crystal & symmetry & theory & remark & magnetic moment [μB/atom] \\
\hline
Nb$_{2}$FeAl$_{3}$ & P6$_{3}$/mmc & r²SCAN & - & 0.00 \\
MgMo$_{2}$O$_{5}$ & Cmcm & r²SCAN & - & 0.00 \\
orthorhombic perovskite CaZrO$_{3}$ & - & HSE06 & - & 0.00 \\
NbNiAl & Amm2 & r²SCAN & the magnetic order is undecided & 0.22 \\
AgMg$_{2}$GaTe$_{4}$ & I-42m & r²SCAN+rVV10 & - & 0.00 \\
Pb$_{3}$CrS$_{5}$ & P6$_{3}$/mcm & r²SCAN & - & 0.00 \\
CuScSe2 & C2/m & r²SCAN+rVV10 & - & 0.00 \\
Th$_{3}$Al$_{2}$C$_{2}$ & I4/mmm & r²SCAN & - & 0.00 \\
TlYS2 & R-3m & HSE06 & - & 0.00 \\
SrY2Te4 & P2/m & r²SCAN & - & 0.00 \\
CaRh & Cmcm & r²SCAN & the magnetic order is undecided & 0.00 \\
FeRh4Al5 & P4/mmm & r²SCAN & the magnetic order is undecided & 0.00 \\